Formula  Method  Remark  Energy change of the surface reaction, each species adsorbed on its own [eV]
O-transfer step from adsorbed CCHC(O)O to the Pt(111) surface, CCHC(O)O* → CCHCO* + O*  rev-vdW-DF2  not checked against measurements  0.30
reaction Hf(N(CH3)2)2(Cp)* → Hf(N(CH3)2)(Cp)* + N(CH3)2* on Si-terminated HfSi(210) (axes b < c < a)  r²SCAN+rVV10//rev-vdW-DF2  this method puts whole depositions too far uphill  0.54
cleavage of HCN* into CN* and H* on Al/Cu-terminated η2-CuAl(001) (setting with b shortest and a longest)  RPBE//rev-vdW-DF2  not checked against measurements  -0.10
the reaction SiFN(CH3)2* → N(CH3)2* + SiF* on Si/Ti-terminated C54-TiSi2(131) (axes a < b < c)  rev-vdW-DF2  not checked against measurements  0.36